Task: estimate the DFT (r2SCAN) result for vacancy-assisted diffusion of substitutional P on As sites in ordered zinc-blende InGaAs2 [P-4m2] (+1 charge state).
Answer: migration barrier in the (0 0 1) plane 2.48 eV, highest solute-jump saddle-point energy Esp 2.48 eV and upper bound on the 3D migration barrier 2.82 eV

Q: What does DFT (r2SCAN) give for vacancy-assisted diffusion of substitutional Cu on Ti sites in hcp titanium [P6_3/mmc]?
A: The migration barrier in the (0 0 1) plane is 0.89 eV, the highest solute-jump saddle-point energy Esp is 0.89 eV, the upper bound on the 3D migration barrier is 1.09 eV, the activation energy of diffusion is 3.18 eV, the energy required to form a vacancy is 2.34 eV and the E_bind of the vacancy-impurity complex (attractive if > 0) is 0.06 eV.
Experiment gives Ti (β, Im-3m) an activation energy of diffusion of 122.3 kJ/mol (polycrystal, for Cu, 1233 to 1733 K, second (low-Q) term of two-exponential fit).

Q: What does hybrid DFT (HSE06) give for Mg diffusing interstitially in anatase titanium dioxide [I4_1/amd] (+2 charge state)?
A: The migration energy (Em) for three-dimensional transport is 0.63 eV.

Task: estimate the r²SCAN+U on a learned potential's paths result for O diffusing interstitially in alpha-ferric oxide (path: the easiest).
Answer: diffusion barrier 1.00 eV

Q: What does HSE06 on a learned potential's paths give for Mg migration by the interstitial mechanism in SrMg2Bi2 [P-3m1] (charge: 2, path: the easiest)?
A: The diffusion barrier is 0.69 eV.

Task: estimate the DFT (r2SCAN) result for Cl diffusing interstitially in zircon-type ZrSiO4 (+1 charge state) (remark: this method missed its lab check).
Answer: diffusion barrier along [0 0 1] 0.32 eV

Task: estimate the hybrid DFT (HSE06) result for Au diffusing interstitially in rutile germanium dioxide [P4_2/mnm] (+1 charge state).
Answer: migration energy barrier along the [0 0 1] direction 0.47 eV

Task: estimate the RPA+ on r²SCAN's orbitals result for Mn diffusing interstitially in zinc-blende ZnTe (+1 charge state, unpaired electrons: 4) (remark: this method missed its lab check).
Answer: migration energy barrier for 3D percolation 0.44 eV